According to ωB97X-D3(BJ), gaseous Rh(Me-amd)(cod)⁻ (doublet, anion of: (1,5-cyclooctadiene)(N,N'-dimethylacetamidinato)rhodium) (remark: the ion is at best metastable) has a largest N-Rh-cod angle of 151 degrees.